KAg2VO4 (I-42m, No. 121), pressure: 2.5 GPa; r2SCAN; a-axis lattice constant 5.842 angstrom; c-axis lattice parameter 6.855 angstrom; volumetric mass density 5.250 g/cm^3; mean nearest-neighbour (NN) spacing 2.000 angstrom; mean distance between the silver site and the 4 closest atoms 2.284 angstrom
KCdPO4 (I-4, No. 82); MACE-MPA-0+D3(BJ) (machine-learned potential); G_Hill 7.89 GPa; Hill-averaged Young's modulus 22.40 GPa; single-crystal elastic constant C11 75.65 GPa; single-crystal elastic constant C12 34.53 GPa; single-crystal elastic constant C13 37.90 GPa; single-crystal elastic constant C33 51.54 GPa